With r²SCAN+rVV10 with HSE06 band edges, we obtain for the rhombohedral RbDyO2(0001)/tetragonal SnO2(101) heterojunction (remark: 4f levels left out) a VBO (RbDyO2 relative to SnO2) of 2.37 eV and a CBO (RbDyO2 relative to SnO2) of 4.55 eV.
Calculations on the tetragonal BaWO4(001)/cubic ZnAl2O4(100) heterojunction with r²SCAN+rVV10 with HSE06 band edges yield a VBO (BaWO4 relative to ZnAl2O4) of -0.680 eV and a CBO (BaWO4 relative to ZnAl2O4) of -0.503 eV.
With r²SCAN+rVV10 with HSE06 band edges, we obtain for the cubic GaAs(110)/M'-GdTaO4(001) heterojunction (remark: 4f levels left out) a VBO (GaAs relative to GdTaO4) of 3.87 eV and a CBO (GaAs relative to GdTaO4) of -0.427 eV.
Calculations on the hexagonal CuScO2(11-20)/tetragonal CuGaS2(101) heterojunction with r²SCAN+rVV10 with HSE06 band edges yield a VBO (CuScO2 relative to CuGaS2) of -0.237 eV and a CBO (CuScO2 relative to CuGaS2) of 1.23 eV.
With r²SCAN+rVV10 with HSE06 band edges, we obtain for the monoclinic HfSe3(001)/cubic CdTe(110) heterojunction a VBO (HfSe3 relative to CdTe) of -0.299 eV and a CBO (HfSe3 relative to CdTe) of -0.764 eV.
Calculations on the tetragonal InGaP2(100) [zincblende (110)]/perovskite YScO3(001) heterojunction with r²SCAN+rVV10 with HSE06 band edges yield a VBO (InGaP2 relative to YScO3) of 2.38 eV and a CBO (InGaP2 relative to YScO3) of -2.14 eV.
Calculations on the cubic PbS(100)/cubic Ge(110) heterojunction, fit 2 with r²SCAN+rVV10 with HSE06 band edges yield a VBO (PbS relative to Ge) of -0.155 eV and a CBO (PbS relative to Ge) of -0.382 eV.
With r²SCAN+rVV10 with HSE06 band edges, we obtain for Imma MgB7(010) on Pnma Sb2Se3(100) a VBO (MgB7 relative to Sb2Se3) of 0.559 eV and a CBO (MgB7 relative to Sb2Se3) of 1.37 eV.
Calculations on the cubic ZnS(100)/orthorhombic BaTiO3(010) heterojunction with r²SCAN+rVV10 with HSE06 band edges yield a VBO (ZnS relative to BaTiO3) of 1.62 eV and a CBO (ZnS relative to BaTiO3) of 1.51 eV.
With r²SCAN+rVV10 with HSE06 band edges, we obtain for the orthorhombic SrZrO3(101)/cubic Si(100) heterojunction a VBO (SrZrO3 relative to Si) of -3.43 eV and a CBO (SrZrO3 relative to Si) of 0.760 eV.
With r²SCAN+rVV10 with HSE06 band edges, we obtain for the cubic SrSe(100)/hexagonal MoTe2(0001) heterojunction a VBO (SrSe relative to MoTe2) of 0.00704 eV and a CBO (SrSe relative to MoTe2) of 1.74 eV.
Calculations on R-3m RbErO2(10-14) on F-43m InP(110) with r²SCAN+rVV10 with HSE06 band edges (remark: 4f levels left out) yield a VBO (RbErO2 relative to InP) of -0.714 eV and a CBO (RbErO2 relative to InP) of 2.99 eV.